First-principles data

An O atom (of a hydroxyl; neighbours Zn at 1.93 Å (which has 4 O), Zn at 2.04 Å (4 O), In at 2.23 Å (6 O); H at 0.999 Å; 1.0 Å from the defect) at interstitial H (charge -1; as a hydroxyl; nearest metals Ga at 2.3 Å, Zn at 2.5 Å, Zn at 2.6 Å, In at 3.0 Å and Zn at 3.1 Å) in a-InGaZnO4 (cooling rate 3 K/ps) was studied in r²SCAN (remark: such values missed their lab check; a learned potential made the glass; it may ionize in a larger cell; metals trap two of the electrons, and in HSE06 such forms are almost never as stable as charge +1), where its quadrupole coupling C_Q of ¹⁷O equals -4.47 MHz and its field-gradient asymmetry η equals 0.24.